Calculated properties

* clean W(110), one impact of a neutral 50 eV Ar atom, incident 30° off normal, on a line 0.55 Å from W at the top and 0.63 Å from W 2.1 Å below the top, slab at 0 K, depth measured down from the highest host atom, negative above it: r²SCAN molecular dynamics (remark: one trajectory, not a mean) depth z of the projectile 24.4 fs into the simulation -1.23 Å, depth z of the projectile 30.1 fs into the simulation -1.38 Å, depth z of the projectile 41.4 fs into the simulation -2.20 Å, depth z of the projectile 52.2 fs into the simulation -3.06 Å, depth z of the projectile 57.7 fs into the simulation -3.49 Å, depth z of the projectile 68.5 fs into the simulation -4.36 Å
* Pt2Si (space group I4/mmm), free-standing 0.45 nm diameter [001] nanowire, 6 atoms per repeat, as Pt4Si2, 300 K, current along the wire: PBEsol + non-self-consistent spin-orbit coupling on rescaled r²SCAN geometries (remark: not checked against measurements; partly reconstructed from the ideal cut) Sharvin conductance at a Fermi-level offset of -0.2 eV 0.999 G₀, Sharvin conductance at a Fermi-level offset of -0.1 eV 0.946 G₀, Sharvin conductance at a Fermi-level offset of +0.1 eV 0.976 G₀, Sharvin conductance at a Fermi-level offset of +0.2 eV 1.50 G₀
* hafnium oxide (HfO2) (space group Pca21), defect pair of strontium incorporated on the hafnium sublattice and strontium incorporated on the hafnium sublattice, most favourable atomic arrangement for each defect charge: DFT (r2SCAN) (remark: not checked against measurements) (2−/1−) double acceptor level above the valence band 0.48 eV, pressure coefficient of ε(-1/-2) − EV 10 meV/GPa, pressure derivative of the (-1/-2) level depth below the conduction-band minimum 1 meV/GPa
* Ge–Ge scission by F⁻ in aqueous media (germanium modeled as the GeH2(GeH3)–GeH3 cluster), no extra explicit waters, [etchant] = 1 mol/L, direct path with no adduct formed: DLPNO-CCSD(T)/CBS//B3LYP-D4 plus ωB97M-V/SMD solvation (remark: this method missed its lab check; rough, as its top isn't a saddle; with so few waters the barrier may be far off; ωB97M-V's barriers for Ge and SiGe are far above those from measured etch rates) Gibbs energy of activation at 25 °C taken as the largest increase from the reactants or any preceding minimum 63.7 kJ mol⁻¹, common logarithm of the transition-state theory (TST) rate per bond per second in 1 molar etchant at 25 °C 1.6
* B2H6 on a chlorinated rutile TiO2(110) slab with 2.6 terminal and 2.6 bridging Cl per square nanometre, adsorbed as the whole molecule, 0.87 per square nanometre: r²SCAN+rVV10 (remark: at best metastable, as a reacted form is lower in r2SCAN+rVV10) net atoms-in-molecules (Bader) charge on the adsorbate 0.06 e, adsorption-induced vacuum level shift -0.29 eV
* zircon-type ZrSiO4, defect pair of fluorine incorporated on the oxygen sublattice and the silicon vacancy, charge 0, spin 1/2, about Cs symmetry, nucleus: Si with 4 O at 1.62 to 1.64 Å, 3.38 Å from the atom with the most spin: DD-PBE0 on HSE06 geometries (remark: the isotropic part lacks core polarization) ²⁹Si a_iso 0.18 MHz, anisotropic ²⁹Si hyperfine constant b (A∥ = a + 2b) -0.38 MHz
* monoclinic gallium oxide, cobalt incorporated on the gallium sublattice, charge 0, on the Ga site with 6 O at 1.94 to 2.07 Å, atom: Ga with 4 O at 1.84 to 1.88 Å, 3.4 Å from the defect: PBEsol ΔSCF on r²SCAN geometries (remark: such values missed their lab check, which had only other elements; the ground state's spin is unsure) ΔEB(Ga 2p) relative to the same site in the perfect lattice 0.01 eV, Ga 2p XPS chemical shift vs. the mean of all gallium sites in the defect-free crystal 0.08 eV
* wurtzite gallium nitride, rhenium incorporated on the gallium sublattice, charge +1, spin 1/2, about Cs symmetry, nucleus: Ga with 4 N at 1.93 to 1.97 Å, 3.15 Å from the atom with the most spin: hybrid DFT (HSE06) integrated spin magnetization in the atom's Voronoi volume 0.000 electrons
* gallium antimonide (GaSb) (space group F-43m), V_Ga at the Ga core of the 90° Shockley partial dislocation, Burgers vector 1/6⟨112⟩, line along ⟨110⟩, glide plane (111), core structure: glide set, with the double-period reconstruction, one defect per 17.3 Å of line: HSE06 on r²SCAN geometries (remark: not checked against measurements; an electronic state is unsure) thermodynamically stable defect charge state at the core, midgap Fermi level 1 e, equilibrium charge state q in the bulk for EF = E_VBM + Eg/2 -3 e, (0/-1) transition level above the bulk valence band maximum for the defect in bulk material 0.11 eV, (-1/-2) transition level above the bulk valence band maximum for the defect in bulk material 0.21 eV, (-2/-3) transition level above the bulk valence band maximum for the defect in bulk material 0.38 eV
* zinc-blende ZnS (space group F-43m), defect pair of sodium incorporated on the zinc sublattice and the sulfur vacancy, charge -1, atom: Na with 3 S at 2.63 Å and 3 Zn at 3.15 to 3.16 Å, part of the defect: HSE06 ΔSCF on r²SCAN geometries (remark: such values missed their lab check, which had only other elements) Na 1s core-level binding energy shift relative to substitutional Na on the Zn site in charge state -1 0.83 eV
* La/Nb co-substituted ZrO2 (monoclinic, P21/c) with cation fractions of 6.25% and 6.25%, respectively, epitaxial constraint: polar phase (001), biaxial strain +2%, orientation of lowest energy for this phase, 1 SQS, Zr28La2Nb2O64: DFT (LDA) (remark: not checked against measurements) energy difference from the polar Pca2_1 film, E − E_film(Pca2_1) -50.8 meV per formula unit
* clean Al(111), ordered monolayer of the thiol C11H24OS (R-SH → RS* + ½ H2, R = 11-hydroxyundecyl), 1-molecule cell, 4.84 molecules/nm²: BEEF-vdW on rev-vdW-DF2 geometries (remark: not checked against measurements) work function of the surface without the monolayer 4.32 eV
* Al–Si co-doped polar o-phase HfO2 (Pca2_1) with Al on 12.5% and Si on 6.25% of cation sites, compensated by vacancies on 3.12% of O sites, stress-free boundary conditions, one quasirandom Hf26Al4Si2O62 simulation cell, whole-cell polarization switching that swaps polar and spacer layers: HSE06 on r²SCAN+rVV10 geometries (remark: not checked against measurements; includes an atom's hop to another site; may be too low, as this method's own top may lie elsewhere) polarisation switching barrier 54.1 meV per formula unit
* reactant complex of the gas-phase abstraction Ta((CH3)3CN)(N(CH3)2)3 + CH3 → Ta(CH3C(CH2)(CH3)N)(N(CH3)2)3 + CH4, doublet spin state: ωB97M-V//ωB97X-D3(BJ) (remark: not checked against measurements) relative enthalpy at 298 K (vs. separated reactants) -5.0 kJ mol⁻¹
* gas-phase dissociative ionization e⁻ + Sn(dmae)2 → Sn(dmae) + dmae⁺ (rearranged) + 2 e⁻, dmae: 2-dimethylaminoethoxo: PBE0-D3(BJ)//ωB97X-D3(BJ) (remark: not checked against measurements) thermochemical threshold at 0 K 8.63 eV
* Co (space group P63/mmc), free-standing 1.19 nm thick (0001) film, 6 atomic layers, with 9.6 N atoms/nm² adsorbed in an ordered layer on the top face: DFT (PBEsol) adsorption height of N relative to the highest film atom 0.97 Å, d_min(N_ads–Co) 1.73 Å